Simulation summary

all-amorphous Al2O3-on-SiO2 stack, added O atom (bonded to 1 Si at 1.61 Å and 1 Al at 1.75 Å with an angle of 133°; 0.4 Å into the amorphous SiO2 from the interface) at interstitial O (charge 0; 0.4 Å into the amorphous SiO2 from the interface) in a stack | r2SCAN ΔSCF on HSE06 geometries (remark: atoms' shifts narrowly missed their lab check; one small model of the interface; includes a wider rearrangement of the stack; atoms move off their sites; a lower structure may be missing; includes this model's interface dipole) | EB − ⟨EB⟩ for O 1s (average taken inside the amorphous Al2O3 without the defect) -0.26 eV
gas-phase reaction Sn(CH3O)Cl3 + CH3OH → Sn(CH3O)2Cl2 + HCl | transition-state theory with Eckart tunneling on r2SCAN-D4//ωB97X-D3(BJ) (remark: the same calculation in ωB97M-V missed its lab check on rates) | log10 k_HPL at 100 °C (k in cm³/molecule/s) -19.0 | log10 k_HPL at 200 °C (k in cm³/molecule/s) -18.0 | log10 k_HPL at 300 °C (k in cm³/molecule/s) -17.4 | log10 k_HPL at 400 °C (k in cm³/molecule/s) -17.0
reaction Ti(CH3)2Cp2* → Ti(CH2)(CH3)Cp2* + H* on N/Ti-terminated TiN(100) | r2SCAN+rVV10//rev-vdW-DF2 (remark: the same calculation in rev-vdW-DF2 missed its lab check) | activation energy from the adsorbed reactant 1.22 eV | saddle-point energy with respect to the gaseous reactant 0.14 eV
layered hexagonal (held flat) GaN with Mg on 4.17% of the cation sites and Ge on 4.17% of the cation sites, stress-free, one quasi-random Ga44Mg2Ge2N48 cell | PBEsol (remark: not checked against measurements) | total energy relative to the wurtzite structure 446.3 meV per formula unit
elementary step Ti(cyclo[CCHCHCHCHCH])* → Ti* + cyclo[CCHCHCHCHCH]* over Ti5Si3(0001) with mixed Si/Ti termination | RPBE//rev-vdW-DF2 (remark: this method puts whole depositions too far uphill; the program warned about an electronic state) | reaction energy with each species adsorbed separately 0.23 eV
ZnO, nearest-neighbor Cu_Zn–In_Zn pair, q = +1, S = 1/2, approximately C1 symmetry | HSE06 | total spin population on the Cu atoms 0.79 electrons | total spin population on the In atoms 0.00 electrons | total spin population on the O atoms 0.20 electrons | total spin population on the Zn atoms 0.01 electrons
clean Ge(111)-(2×2) with adatoms, reaction GeH3CH3(g) → GeH2CH3* + H* (dissociative adsorption; GeH2CH3 goes to the Ge rest atom and H to the Ge adatom) at an adatom and the nearest rest atom (bare Ge and bare Ge), slab model with a 1.66 nm² lateral cell | r2SCAN+rVV10 | d(Ge–Ge) at the TS (bond formed) 2.75 angstrom | R(H-Ge) in the transition-state geometry, new bond 1.90 angstrom | d(Ge–H) at the TS (bond cleaved) 1.79 angstrom | lower bound on the imaginary vibrational wavenumber of the transition state 169 cm⁻¹
solid Cr(thd)3, molecular crystal, space group C2/c, 4 formula units per primitive cell, hypothetical packing copied from the Sc analogue, an ordered model of a disordered crystal | rev-vdW-DF2 (remark: this method missed its lab check on differences between like compounds; this functional's sublimation energies depend on the pseudopotentials) | energy of sublimation in the static-lattice approximation 150.3 kJ/mol | subl. enthalpy (298 K, ΔE_static − 2RT approximation) 145.4 kJ/mol | cohesive energy of the crystal relative to unrelaxed molecules 163.7 kJ/mol | ΔE_relax (isolated molecule, crystal geometry → optimized geometry) -13.4 kJ/mol
m-ZrO2, nearest-neighbor N_O–Sr_Zr pair, charge +2, spin 1/2, on the O site with 3 Zr at a mean 2.09 Å, about C1 symmetry, nucleus: Zr with 6 O at 2.07 to 2.20 Å and 1 N at 2.41 Å, 2.41 Å from the atom with the most spin | r2SCAN on HSE06 geometries (remark: the isotropic part is numerically unsure by about 3 MHz; the isotropic part lacks core polarization; in a test radical the isotropic part was over 25% off the all-electron value) | isotropic hyperfine parameter a for zirconium-91 7.79 MHz
Nb3Al in Pm-3n, free-standing [100] NW (diameter 0.83 nm), 16 atoms/cell, cell formula Al4Nb12 | r2SCAN (remark: this method missed its lab check on elements' work functions; magnetic here, unlike the bulk, perhaps spuriously) | WF 3.92 eV
O diffusion along the coincidence interface of Cu(111) with O-terminated α-quartz SiO2(0001), matched at 4:1 surface cells, rotated by 0°, SiO2 strained by 2.8% and 2.8% | PBEsol (remark: the same calculation in r2SCAN missed its lab check; an idealized interface; may depend on the cell's width) | Em(O_i) along [1-21] 1.17 eV
bare Rh(111), surface Rh atom (bonded to 9 Rh, and to Cl of the adsorbate; level with the adsorbate-free surface's top heavy atom; one of 6 alike) beside intact adsorbed MoOCl4, coverage 1.01 per nm² | r2SCAN ΔSCF on r2SCAN+rVV10 geometries (remark: its lab check passed, but had no case like this; at best metastable, as a reacted form is lower) | Rh 3d5/2 core-level binding energy (CLBE, Fermi-level reference, aligned to one measured peak) 306.86 eV | XPS chemical shift of Rh 3d5/2 from the substrate component -0.36 eV | initial-state contribution to the Rh 3d5/2 core-level shift relative to the substrate peak -0.43 eV | core-hole screening contribution to the Rh 3d5/2 BE shift relative to the substrate signal 0.07 eV
rutile (TiO2), Os_Ti, overall spin moment 1 μB when the defect charge is +3, 2 μB when it is +2 | DD-r2SCAN (remark: depends on the cell's size; such values missed their lab check) | relaxation energy in charge state +3, from the equilibrium geometry of charge state +2 0.75 eV | Huang–Rhys S of the final charge state +3 after a vertical transition at the geometry of charge state +2 14 | 1D effective phonon energy ħΩ, charge +3, +3/+2 CCD 44 meV | relaxation energy in charge state +2, from the equilibrium geometry of charge state +3 0.72 eV | Huang–Rhys S of the final charge state +2 after a vertical transition at the geometry of charge state +3 13 | 1D effective phonon energy ħΩ, charge +2, +3/+2 CCD 44 meV
ordered Ga0.125Al0.875N in Cm, Re_Al, ordered alloy, Wyckoff position 4b, coordinated by 4 N at an average distance of 1.89 Å | r2SCAN | d_min(Re–N), q = -2 1.79 angstrom | displacement of Re from the lattice site in charge state -2 0.63 angstrom
polar orthorhombic (Pca21) Hf0.5Zr0.5O2 with Zn on 3.12% of the cation sites and compensating vacancies on 1.56% of the O sites, (111) film at -2% biaxial strain, one quasi-random Zr16Hf15ZnO63 cell, uniform polarization reversal with the polar and spacer layers swapping roles | LDA (remark: not checked against measurements) | energy barrier to polarisation reversal, ΔEb 47.2 meV per formula unit | total energy change on polarization reversal with the dopant configuration frozen 28.1 meV per formula unit | c-axis spontaneous polarization, half the polarization change on switching 56.4 μC/cm2
Si dangling bond with N, N, O back bonds plus an extra SH, near the interface of Si2N2O and Si(001), distance from interface 2 into the amorphous Si2N2O: 3.4 Å | r2SCAN (remark: one site in one model; its depth differs with its charge; this method missed its lab check) | sulfur-hydrogen bond length, charge state 0 1.335 angstrom | harmonic-approximation S-H stretch wavenumber ν̃ at q = 0 2719 cm⁻¹ | anharmonic S–H stretching frequency, charge state 0 2622 cm⁻¹ | harmonic ω(S-D) at charge state 0 1953 cm⁻¹ | anharmonic S-D stretch wavenumber at charge state 0 1902 cm⁻¹
the reaction Ru(dmbd)(CO)3* → Ru(CO)3* + dmbd* on Ru(10-15) precovered with 5.9 NH per nm², 1.69 nm² cell, dmbd: 2,3-dimethylbutadiene | optB88-vdW//rev-vdW-DF2 (remark: the same calculation in rev-vdW-DF2 missed its lab check on clean surfaces' barriers; the layer rearranges into a higher form than its reference, and a lower one may exist; an adsorbed state may be short-lived; the search may have missed a lower arrangement of the layer) | activation energy from the adsorbed reactant 0.74 eV
near-interfacial V_O defect with one H atom added, a-ZrO2 on a-Al2O3, distance from interface 1 into the amorphous ZrO2: 0.6 Å | HSE06 (remark: one site in one model; a nearby site is lower; a lower state of another sort isn't counted; not checked against measurements) | E_bind of H (isolated-atom reference, positive = stable against loss of the atom), same charge +1 with and without the atom 3.19 eV
amorphous In-Ga oxide (In:Ga = 1:2), O atom (neighbours Ga at 1.91 Å (which has 4 O), Ga at 1.92 Å (4 O), In at 2.26 Å (5 O); 1.64 Å from the defect) at an O vacancy (charge +2; the missing O was bonded to 3 Ga; nearest metals Ga at 1.9 Å, Ga at 2.1 Å, Ga at 2.4 Å, Ga at 3.1 Å and In at 3.3 Å) | r2SCAN ΔSCF (remark: not checked against measurements; a learned potential made the glass; without the cell's charged background, about 0.2 eV higher per unit of positive charge) | O 1s binding energy relative to the average for oxygen in the defect-free film 0.82 eV
wurtzite Al0.67Sc0.33N(0001) capacitor with short-circuited Pt(111) electrodes, 8 cation planes thick, ordered alloy with zigzag chains of the rarer cation, fcc Pt strained to fit the film, abrupt single-domain model, polarized from bottom to top, with one added N atom in the layer of cation plane 3 from the bottom, one per 55 Å², neutral cell, planes counted from the interface that the polarization points away from | r2SCAN+rVV10 (remark: not checked against measurements) | LDOS at EF (cation plane 1) 0.023 per eV per cation | LDOS at EF (cation plane 2) 0.046 per eV per cation | LDOS at EF (cation plane 3) 0.049 per eV per cation | LDOS at EF (cation plane 4) 0.030 per eV per cation | LDOS at EF (cation plane 5) 0.0017 per eV per cation | LDOS at EF (cation plane 6) 0.0017 per eV per cation
a shorted capacitor of polar (Pca21) Hf0.5Zr0.5O2 (111) between Pt(111) electrodes, 6 cation planes thick, ordered alloy, fcc Pt strained to fit the film, abrupt single-domain model, polarization counted from cubic fluorite, with 1/2 H added for each outermost cation at its top interface | r2SCAN+rVV10 (remark: not checked against measurements; an electrode reconstructed; such voltages were far off in lab checks, mostly with the wrong sign) | (φn^top − φn^bottom)/e at zero displacement field -0.24 V
amorphous In-Zn-O with In:Zn = 5:1, Zn atom (bonded to 4 O; 3.92 Å from the defect) at an O vacancy holding one H (charge -1; as H on metal; the missing O was bonded to 4 In; nearest metals In at 1.7 Å, In at 2.4 Å, In at 2.4 Å, In at 2.8 Å and Zn at 3.4 Å) | LAK on r2SCAN geometries (remark: such values missed their lab check; a learned potential made the glass; metals trap two of the electrons, and in HSE06 such forms are almost never as stable as charge +1) | ⁶⁷Zn quadrupole coupling C_Q (eQV_zz/h) -21.7 MHz
(101) surface of α-cristobalite SiO2 with 4.9 Q³ silanols/nm², band of the antisymmetric C-H stretch of CH3 bonded to N (the higher in wavenumber of 2 such; 5 modes per cell) at the reacting site after the step O-H* + Mo(NMe2)4 → O-Mo(NMe2)3* + HNMe2, computational cell 1.6 nm² in area | PBEsol (remark: not checked against measurements; the product may have lower forms; rough, from few k-points) | total in-plane IR intensity per cell (both components added) 57 km/mol
NF3 adsorbed on amorphous HfO2 with 6.7 F per nm², coverage 0.84 per nm², intact | r2SCAN+rVV10 (remark: one small patch, and a learned potential made the glass; the surface is metastable, as it has a lower form; at best metastable, as a reacted form is lower in r2SCAN+rVV10) | surface deformation energy 0.02 eV | adsorbate strain energy (distortion/interaction analysis) 0.02 eV | interaction energy (E_int) of the distorted fragments, adsorbate and surface -0.57 eV | nonlocal dispersion component of E_ads -0.24 eV | zero-point vibrational energy difference upon adsorption 0.04 eV | highest normal-mode wavenumber of the adsorbate in the harmonic approximation 1074 cm⁻¹